Calculated properties

Within rev-vdW-DF2//r2SCAN+rVV10, the etch step (*Si)GeH2Cl + HF(g) → *SiH + GeH2ClF(g) (HF breaking the last Ge-Si back bond) on H/Si(111) at a coverage of one H on every top-layer Si atom (computational cell spanning 1.15 nm² in the surface plane) (remark: not checked against measurements) is found to have an adsorption energy of the pre-reaction complex (negative if exothermic) of -0.30 eV, a ΣE(isolated products) − ΣE(isolated reactants) of 0.02 eV, a final-state energy relative to the separated reactants (products still adsorbed) of -0.16 eV and a desorption energy of the gas-phase product of 0.17 eV.